Simulation summary

formula  symmetry  method  span between the two doping limits [eV]
SrCaSn  Pnma  derived from HSE06, and from the study of doping limits (r2SCAN+rVV10, against HSE06's band edges)  2.10